First-principles data

| Formula | Symmetry | System | Method | Remark | Result | expt. |
|---|---|---|---|---|---|---|
| trigonal MgZn2S2Se | P3m1, trigonal | biaxial ε∥ = +1%, (0001) plane | PET-OMat-S (machine-learned potential) | - | average lattice thermal conductivity at 300 K 11.19 W/(m K); phonon thermal conductivity perpendicular to the c-axis at 300 K 12.41 W/(m K); c-axis lattice thermal conductivity at 300 K 8.768 W/(m K); lattice thermal conductivity (κxx + κyy + κzz)/3 at 300 K with one isotope per element 11.68 W/(m K) | - |
| 2H-SiC | P63mc | +0.75% biaxial strain in the (11-20) plane | PET-OMAD-S (machine-learned potential) | - | average lattice thermal conductivity at 300 K 430.6 W/(m K); phonon thermal conductivity perpendicular to the c-axis at 300 K 458.5 W/(m K); c-axis lattice thermal conductivity at 300 K 374.9 W/(m K); lattice thermal conductivity (κxx + κyy + κzz)/3 at 300 K with one isotope per element 483.6 W/(m K) | unstrained SiC (4H, P63mc): thermal conductivity 4.9 W/(cm K) (300 K), thermal conductivity 345 W/(m K) (single crystal, along c, 300 K, semi-insulating); unstrained SiC (6H, P63mc): thermal conductivity 4.9 W/(cm K), or 490 W/(m K) (in the basal plane, 298 K) |
| Ga3B2As5 | I-4m2 | - | PET-MAD-S 1.6 (machine-learned potential) | - | average lattice thermal conductivity at 300 K 30.21 W/(m K); phonon thermal conductivity perpendicular to the c-axis at 300 K 36.35 W/(m K); lattice thermal conductivity (κxx + κyy + κzz)/3 at 300 K with one isotope per element 31.36 W/(m K) | - |
| MgCd2Se2Te | Cm | - | PET-OMat-S (machine-learned potential) | - | average lattice thermal conductivity at 300 K 4.484 W/(m K); lattice thermal conductivity (κxx + κyy + κzz)/3 at 300 K with one isotope per element 4.565 W/(m K) | - |
| tetragonal Mg5Zn2O7 (magnesium zinc oxide) | I4/mmm, tetragonal | pressure: 2.5 GPa | PET-MAD-S 1.6+D3(BJ) (machine-learned potential) | - | average lattice thermal conductivity at 300 K 21.95 W/(m K); phonon thermal conductivity perpendicular to the c-axis at 300 K 25.77 W/(m K); lattice thermal conductivity (κxx + κyy + κzz)/3 at 300 K with one isotope per element 22.91 W/(m K) | - |
| CdSe | R3m | - | PET-MAD-S 1.6 (machine-learned potential) | - | average lattice thermal conductivity at 300 K 6.518 W/(m K); phonon thermal conductivity perpendicular to the c-axis at 300 K 6.689 W/(m K); c-axis lattice thermal conductivity at 300 K 6.178 W/(m K); lattice thermal conductivity (κxx + κyy + κzz)/3 at 300 K with one isotope per element 6.655 W/(m K) | CdSe (hexagonal, P63mc): thermal conductivity 0.09 W/(cm K); CdSe (hexagonal, point group 6mm, P63mc): thermal conductivity 6.2 W/(m K) (single crystal, in the basal plane, 293 K), thermal conductivity 6.9 W/(m K) (single crystal, along c, 293 K) |
| Sc2ZnO4 | R3m | at 8 GPa | DFT (r2SCAN) | doubtful: two programs disagree under PBEsol | average lattice thermal conductivity at 300 K 8.400 W/(m K); c-axis lattice thermal conductivity at 300 K 6.241 W/(m K); lattice thermal conductivity (κxx + κyy + κzz)/3 at 300 K with one isotope per element 8.496 W/(m K) | - |
| monoclinic Cd2As3P | C2, monoclinic | - | PET-MAD-S 1.6 (machine-learned potential) | - | average lattice thermal conductivity at 300 K 3.370 W/(m K); lattice thermal conductivity (κxx + κyy + κzz)/3 at 300 K with one isotope per element 3.397 W/(m K) | - |